DFT results

When Sr2MgWO6 (P21/c) is calculated with r2SCAN, the atomic volume is 12.4 Å³/atom. We ran r2SCAN on rhombohedral InB3O6 (R3, No. 146) and found that its atomic volume is 8.3 Å³/atom. We ran HSE06 on MnSn2O6 (P42/mnm) and found that its calculated band gap is 2.55 eV. We ran r2SCAN+rVV10 on monoclinic Ga4Sb2S9 (P21/m, No. 11) and found that its net magnetic moment μ is 0.00 μB per atom. We ran r2SCAN on the (101) surface of Zr2Ti2C3 (C2/m) and found that its H2O adsorption energy ΔE_ads in the molecular state from r2SCAN is -0.90 eV. We ran r2SCAN+rVV10 on Li2ZnGeTeS3 (P1) and found that its atomic volume is 21.8 Å³/atom. When hexagonal Co6FeGe (P-6m2, No. 187) is calculated with r2SCAN, the highest magnetic moment on any atom is 2.93 μ_B, the saturation magnetization is 1.66 T, the unsigned degree of spin polarisation at EF is 70 % and the magnetic energy difference ΔE = E_other − EFM (lowest-energy other order) is 83 meV per magnetic atom. When the orthorhombic tungsten digermanide(102) surface (Pnma, No. 62) is calculated with r2SCAN, the Ead of H using r²SCAN is -0.43 eV, the energy of adsorption of OH (r²SCAN meta-GGA) is -0.819 eV and the E_ads(H) − E_ads(OH) (r²SCAN) is 0.39 eV.